With r2SCAN+SOC, we obtain for the Nb₈Au(100) surface (space group I4/mmm) (thickness t = 14.5 Å) (remark: doubtful: it includes the strain energy of another functional's geometry) a γ_surf of 2.93 J/m2.
With MS-PBEl, we obtain for the Oᵢ⁰ defect in TiGe₃O₈ (space group P2/m) (48-atom host supercell, chemical potentials taken from the elemental phases) (remark: doubtful: it includes the strain energy of another functional's geometry) a formation energy E_f of 3.02 eV.